Relaxed structures from a DFT study of the reaction Zn(C2H5)2(g) + H* → ZnC2H5* + C2H6(g) (exchange with a surface group; the molecule's C atom bonds to the surface group's H atom, and the rest of the molecule stays on the surface) at a surface N atom on H-covered GaN(000-1)

They can include metastable forms and reference structures, such as a clean host or a free molecule. Learned potentials proposed many of the starting structures, and made any amorphous part.

A slab (C4Ga48H37N51Zn), relaxed in r2SCAN+rVV10 with the first 45 atoms held:
141
Lattice="11.0051 0 0 -5.5026 9.5307 0 0 0 30" pbc="T T F"
H 0.884 0.057 6
H 2.359 0.795 6
H 7.762 2.325 6
H 6.386 3.234 6
H 7.861 3.972 6
H 2.26 5.502 6
H 0.884 6.411 6
H 2.359 7.149 6
H -3.243 8.679 6
N 1.834 0 6.337
N 7.337 3.177 6.337
N 1.834 6.354 6.337
H 7.337 0 6.707
H -0.917 1.588 6.707
H 4.586 1.588 6.707
H 1.834 3.177 6.707
H -0.917 4.765 6.707
H 4.585 4.765 6.707
H -3.668 6.354 6.707
H -0.917 7.942 6.707
H 4.585 7.942 6.707
Ga 1.834 0 8.277
Ga 7.337 0 8.277
Ga -0.917 1.588 8.277
Ga 4.586 1.588 8.277
Ga 1.834 3.177 8.277
Ga 7.337 3.177 8.277
Ga -0.917 4.765 8.277
Ga 4.585 4.765 8.277
Ga -3.668 6.354 8.277
Ga 1.834 6.354 8.277
Ga -0.917 7.942 8.277
Ga 4.585 7.942 8.277
N 3.668 0 8.915
N 9.171 0 8.915
N 0.917 1.588 8.915
N 6.42 1.588 8.915
N -1.834 3.177 8.915
N 3.668 3.177 8.915
N 0.917 4.765 8.915
N 6.42 4.765 8.915
N -1.834 6.354 8.915
N 3.668 6.354 8.915
N -4.585 7.942 8.915
N 0.917 7.942 8.915
Ga 9.171 0 10.849
Ga 3.668 3.177 10.849
Ga -1.834 6.354 10.849
Ga 3.665 0 10.861
Ga 0.919 1.586 10.862
Ga 6.423 1.593 10.864
Ga 9.165 3.177 10.863
Ga 0.919 4.77 10.864
Ga 6.422 4.76 10.864
Ga 3.663 6.354 10.863
Ga -4.584 7.945 10.861
Ga 0.92 7.938 10.864
N 1.834 0 11.511
N 7.337 0 11.504
N -0.917 1.588 11.504
N 4.585 1.587 11.503
N 1.834 3.176 11.503
N 7.337 3.176 11.519
N -0.917 4.765 11.502
N 4.585 4.766 11.502
N -3.669 6.355 11.504
N 1.834 6.354 11.518
N -0.917 7.943 11.504
N 4.586 7.942 11.504
Ga 7.326 -0.001 13.445
Ga -0.916 1.596 13.443
Ga 4.591 1.583 13.443
Ga 1.827 3.18 13.443
Ga -0.911 4.755 13.443
Ga 4.592 4.775 13.443
Ga 7.33 6.35 13.444
Ga -0.911 7.947 13.444
Ga 4.587 7.934 13.444
Ga 1.833 0.001 13.453
Ga 7.337 3.177 13.471
Ga 1.834 6.354 13.47
N 3.669 0 14.103
N 9.171 -0.001 14.1
N 0.915 1.59 14.096
N 6.414 1.579 14.101
N -1.824 3.176 14.103
N 3.67 3.177 14.093
N 0.913 4.758 14.099
N 6.415 4.773 14.1
N -1.833 6.353 14.095
N 3.679 6.355 14.102
N 6.418 7.941 14.099
N 0.911 7.951 14.102
Ga 9.169 0 16.019
Ga 0.942 1.555 16.038
Ga 3.671 3.182 16.012
Ga -1.833 6.348 16.014
Ga -4.555 7.976 16.04
Ga -1.883 9.528 16.043
Ga 6.459 1.652 16.058
Ga 9.097 3.178 16.063
Ga 6.457 4.699 16.06
Ga 0.954 4.832 16.058
Ga 3.595 6.351 16.061
Ga 0.955 7.878 16.061
N 7.334 -0.001 16.642
N -0.913 1.588 16.639
N 4.583 1.585 16.64
N 1.836 3.18 16.618
N -0.914 4.762 16.642
N 4.588 4.767 16.642
N 7.337 6.35 16.625
N -0.918 7.944 16.639
N 4.592 7.941 16.643
N 1.828 0.003 16.692
N 7.336 3.174 16.685
N 1.836 6.355 16.686
H 1.841 3.162 17.638
H -3.646 6.367 17.645
H 7.353 0.002 17.662
H -0.899 1.582 17.659
H 4.58 1.611 17.66
H 4.576 4.747 17.662
H -0.923 4.781 17.662
H -0.941 7.924 17.659
H 4.585 7.943 17.664
Zn 1.744 0.004 18.759
H 0.664 2.43 19.068
H 3.227 2.774 19.169
H -2.504 7.257 19.166
H 6.783 7.095 19.446
C 1.324 1.756 19.633
C -3.367 7.771 19.617
C 2.603 2.511 20.034
H 0.764 1.534 20.549
H 2.409 3.448 20.569
H 3.235 1.898 20.684
C -3.143 7.894 21.129
H -2.265 8.506 21.352
H -2.996 6.929 21.627
H -3.992 8.382 21.615

A slab (C4Ga48H37N51Zn), relaxed in r2SCAN+rVV10 with the first 45 atoms held:
141
Lattice="11.0051 0 0 -5.5026 9.5307 0 0 0 30" pbc="T T F"
H 0.884 0.057 6
H 2.359 0.795 6
H 7.762 2.325 6
H 6.386 3.234 6
H 7.861 3.972 6
H 2.26 5.502 6
H 0.884 6.411 6
H 2.359 7.149 6
H -3.243 8.679 6
N 1.834 0 6.337
N 7.337 3.177 6.337
N 1.834 6.354 6.337
H 7.337 0 6.707
H -0.917 1.588 6.707
H 4.586 1.588 6.707
H 1.834 3.177 6.707
H -0.917 4.765 6.707
H 4.585 4.765 6.707
H -3.668 6.354 6.707
H -0.917 7.942 6.707
H 4.585 7.942 6.707
Ga 1.834 0 8.277
Ga 7.337 0 8.277
Ga -0.917 1.588 8.277
Ga 4.586 1.588 8.277
Ga 1.834 3.177 8.277
Ga 7.337 3.177 8.277
Ga -0.917 4.765 8.277
Ga 4.585 4.765 8.277
Ga -3.668 6.354 8.277
Ga 1.834 6.354 8.277
Ga -0.917 7.942 8.277
Ga 4.585 7.942 8.277
N 3.668 0 8.915
N 9.171 0 8.915
N 0.917 1.588 8.915
N 6.42 1.588 8.915
N -1.834 3.177 8.915
N 3.668 3.177 8.915
N 0.917 4.765 8.915
N 6.42 4.765 8.915
N -1.834 6.354 8.915
N 3.668 6.354 8.915
N -4.585 7.942 8.915
N 0.917 7.942 8.915
Ga 9.171 0 10.849
Ga 3.668 3.177 10.849
Ga -1.834 6.354 10.849
Ga 3.665 0 10.861
Ga 0.919 1.586 10.862
Ga 6.422 1.593 10.864
Ga 9.165 3.177 10.864
Ga 0.92 4.77 10.864
Ga 6.422 4.761 10.864
Ga 3.663 6.353 10.864
Ga -4.584 7.945 10.861
Ga 0.92 7.938 10.864
N 1.834 0 11.511
N 7.337 0 11.502
N -0.917 1.588 11.503
N 4.585 1.588 11.504
N 1.834 3.177 11.504
N 7.336 3.177 11.518
N -0.917 4.765 11.502
N 4.585 4.765 11.504
N -3.669 6.355 11.504
N 1.834 6.354 11.519
N -0.917 7.943 11.504
N 4.587 7.942 11.503
Ga -0.916 1.597 13.443
Ga 4.591 1.583 13.443
Ga 1.827 3.18 13.444
Ga -0.911 4.756 13.444
Ga 4.591 4.774 13.445
Ga 7.33 6.351 13.444
Ga -0.911 7.947 13.444
Ga 4.587 7.934 13.442
Ga 1.823 9.53 13.443
Ga 1.834 0.002 13.453
Ga 7.336 3.177 13.47
Ga 1.834 6.353 13.471
N 3.67 0.001 14.099
N 0.916 1.591 14.097
N 6.414 1.58 14.101
N -1.826 3.177 14.099
N 3.669 3.177 14.099
N 0.913 4.756 14.103
N 6.415 4.775 14.101
N -1.834 6.352 14.095
N 3.679 6.354 14.101
N -4.586 7.942 14.101
N 0.913 7.95 14.099
N 3.667 9.529 14.093
Ga 9.166 0.001 16.012
Ga 0.934 1.551 16.04
Ga 3.669 3.179 16.019
Ga -1.83 6.35 16.015
Ga -4.558 7.982 16.04
Ga -1.878 9.522 16.039
Ga 6.46 1.651 16.059
Ga 9.095 3.179 16.059
Ga 6.456 4.7 16.061
Ga 0.953 4.83 16.064
Ga 3.594 6.352 16.058
Ga 0.956 7.876 16.059
N 4.584 1.582 16.642
N 10.085 1.589 16.619
N 1.833 3.173 16.638
N -0.916 4.762 16.642
N 4.587 4.767 16.642
N -3.67 6.355 16.636
N -0.913 7.942 16.625
N 4.59 7.942 16.64
N 1.831 9.529 16.641
N 1.834 0.006 16.691
N 7.335 3.176 16.684
N 1.837 6.353 16.684
H -0.908 1.575 17.639
H -0.939 7.929 17.646
H 4.588 1.592 17.662
H 1.83 3.157 17.659
H -0.928 4.78 17.663
H 4.577 4.753 17.662
H -3.642 6.368 17.656
H 4.572 7.957 17.661
H 1.854 9.529 17.661
Zn 1.862 0.05 18.76
H 0.346 2.233 19.065
H -2.33 7.315 19.109
H 9.737 0.214 19.2
H -1.346 8.699 19.511
C 0.591 1.325 19.635
C -2.367 8.294 19.61
C 10.296 0.617 20.056
H 1.08 1.698 20.543
H 9.601 1.266 20.601
H 5.004 9.293 20.705
C -2.662 8.078 21.099
H -3.639 7.609 21.246
H -1.922 7.444 21.601
H -2.693 9.028 21.639

A slab (C2Ga48H31N51Zn), relaxed in r2SCAN+rVV10 with the first 45 atoms held:
133
Lattice="11.0051 0 0 -5.5026 9.5307 0 0 0 30" pbc="T T F"
H 0.884 0.057 6
H 2.359 0.795 6
H 7.762 2.325 6
H 6.386 3.234 6
H 7.861 3.972 6
H 2.26 5.502 6
H 0.884 6.411 6
H 2.359 7.149 6
H -3.243 8.679 6
N 1.834 0 6.337
N 7.337 3.177 6.337
N 1.834 6.354 6.337
H 7.337 0 6.707
H -0.917 1.588 6.707
H 4.586 1.588 6.707
H 1.834 3.177 6.707
H -0.917 4.765 6.707
H 4.585 4.765 6.707
H -3.668 6.354 6.707
H -0.917 7.942 6.707
H 4.585 7.942 6.707
Ga 1.834 0 8.277
Ga 7.337 0 8.277
Ga -0.917 1.588 8.277
Ga 4.586 1.588 8.277
Ga 1.834 3.177 8.277
Ga 7.337 3.177 8.277
Ga -0.917 4.765 8.277
Ga 4.585 4.765 8.277
Ga -3.668 6.354 8.277
Ga 1.834 6.354 8.277
Ga -0.917 7.942 8.277
Ga 4.585 7.942 8.277
N 3.668 0 8.915
N 9.171 0 8.915
N 0.917 1.588 8.915
N 6.42 1.588 8.915
N -1.834 3.177 8.915
N 3.668 3.177 8.915
N 0.917 4.765 8.915
N 6.42 4.765 8.915
N -1.834 6.354 8.915
N 3.668 6.354 8.915
N -4.585 7.942 8.915
N 0.917 7.942 8.915
Ga 3.67 3.179 10.848
Ga 3.666 9.525 10.846
Ga 0.919 1.588 10.862
Ga 6.423 1.593 10.863
Ga 9.163 3.185 10.86
Ga 0.92 4.773 10.864
Ga 6.42 4.765 10.867
Ga -1.835 6.352 10.854
Ga 3.662 6.353 10.87
Ga -4.584 7.942 10.858
Ga 0.921 7.932 10.866
Ga -1.834 9.529 10.858
N 4.585 1.587 11.501
N 10.078 1.589 11.479
N 1.836 3.181 11.494
N 7.334 3.18 11.516
N -0.914 4.767 11.511
N 4.586 4.767 11.508
N -3.669 6.358 11.518
N 1.835 6.352 11.532
N -0.917 7.942 11.506
N 4.591 7.942 11.513
N -3.666 9.525 11.499
N 1.832 9.528 11.501
Ga 4.592 1.592 13.441
Ga 10.062 1.595 13.407
Ga 1.835 3.196 13.435
Ga -0.909 7.941 13.444
Ga -3.666 9.522 13.433
Ga 1.818 9.522 13.44
Ga 7.334 3.186 13.465
Ga -0.893 4.755 13.46
Ga 4.59 4.774 13.453
Ga 1.831 6.338 13.494
Ga 7.33 6.359 13.464
Ga 4.596 7.933 13.456
N 0.897 1.585 13.996
N 3.671 0 14.093
N 6.419 1.581 14.09
N -1.829 3.177 14.093
N 3.674 3.176 14.095
N 0.919 4.746 14.144
N 6.416 4.781 14.11
N -1.83 6.351 14.107
N 3.683 6.358 14.112
N 0.91 7.945 14.107
N -4.577 7.956 14.146
N 3.663 9.528 14.088
Ga 0.899 1.619 15.893
Ga 3.636 0.006 16.022
Ga 6.465 1.658 16.041
Ga 3.611 3.18 16.037
Ga 9.086 3.188 16.049
Ga -1.82 6.337 16.024
Ga 3.653 9.527 16.002
Ga 6.442 4.708 16.068
Ga 3.595 6.348 16.071
Ga 0.955 7.852 16.063
Ga -4.546 8.032 16.103
Ga 1.005 4.734 16.169
N 4.602 1.586 16.635
N 10.077 1.588 16.589
N 4.579 4.763 16.644
N -0.926 7.947 16.643
N 1.822 9.523 16.632
N 1.837 0.109 16.704
N 1.834 3.067 16.715
N 7.332 3.184 16.69
N -0.912 4.752 16.661
N 1.837 6.338 16.703
N -3.665 6.375 16.659
N 4.591 7.954 16.657
H -0.873 1.592 17.607
H 7.348 0.002 17.652
H 4.656 1.606 17.655
H -0.954 4.749 17.68
H 4.548 4.732 17.663
H -3.639 6.343 17.678
H -0.932 7.941 17.663
H 4.544 7.97 17.676
Zn 2.149 1.481 18.17
H 4.518 3.101 19.431
H 3.018 4.019 19.539
C 2.773 1.892 19.97
C 3.58 3.195 19.991
H 3.362 1.068 20.385
H 1.898 1.989 20.622
H 3.854 3.501 21.006
